WMn3Al4Si4 [P4/mmm] was studied in r2SCAN meta-GGA, where its volume equals 12.9 Å³ per atom.
Within r2SCAN meta-GGA, Al$_{3}$IrPa$_{2}$ [P6$_{3}$/mmc, hexagonal] is found to have a volume of 18.7 Å³ per atom.
Within r2SCAN+U, MoBiO$_{4}$ [Pna2$_{1}$, orthorhombic] is found to have a volume of 13.8 Å³ per atom.
Fe$_{3}$NiO$_{5}$F [C2, monoclinic] was studied in r2SCAN+U, where its volume equals 10.3 Å³ per atom.